Crystal & Space group & Case & Functional & Largest spin moment on one atom [μB] \\
\hline
Co$_{3}$Fe$_{3}$Si$_{2}$ & R3m, rhombohedral & biaxial ε$_{∥}$ = -1.5%, (0001) plane & WC & 2.647 \\